{"formula": "tetragonal Hg1 Pb1 Se2", "sg": "P4̄m2", "xc": "r2SCAN+rVV10+SOC", "computed band gap [eV]": 0.22}
{"formula": "trigonal Au1 La1 Sb2 Zn1", "sg": "P3m1", "xc": "PET-MAD-S 1.6 (machine-learned potential)", "lowest optical phonon at the zone centre (negative if imaginary) [cm⁻¹]": 51.56}
{"formula": "tetragonal Ag2 Ge1 Hg1 S4", "sg": "I4̄2m", "case": "under biaxial strain of -3% in the (001) plane", "xc": "DSH", "computed smallest direct gap [eV]": 1.730}
{"formula": "cubic K1 Na2 Sb1", "sg": "Fm3̄m", "xc": "RPA@r2SCAN", "energy of formation [eV/atom]": -0.59}
{"formula": "orthorhombic As1 Ga3 In1 N1 P2", "sg": "Pmm2", "case": "under biaxial strain of -1.5% in the (001) plane", "xc": "r²SCAN", "lowest optical phonon at the zone centre (negative if imaginary) [cm⁻¹]": 77.13}
{"formula": "trigonal C2 Si1 Ti1", "sg": "P3m1", "xc": "LDA", "computed smallest direct gap [eV]": 1.028}
{"formula": "rhombohedral Al2 In1", "sg": "R3̄m", "xc": "PBEsol", "lowest optical phonon at the zone centre (negative if imaginary) [cm⁻¹]": 157.5}
{"formula": "In3Ga2P5", "sg": "I-4m2", "xc": "GFN1-xTB (tight binding)", "shear modulus (Hill average) [GPa]": 30.96, "Young's modulus (Hill average) [GPa]": 81.23, "elastic constant C11 [GPa]": 118.7, "elastic constant C12 [GPa]": 38.29, "elastic constant C13 [GPa]": 58.05, "elastic constant C33 [GPa]": 100.8}